Computed values

When a (100) film of Pd2InSb (about 8 Å thick (on the ordered crystal's own axes), with Au for the outermost In) is calculated with r2SCAN, the density of states within about 0.2 eV of the Fermi level is 0.457 states/eV per atom.
When Ga1 In5 N6 (space group P31m, No. 157) is calculated with GFN1-xTB (tight binding), the volume is 16.5 Å³/atom.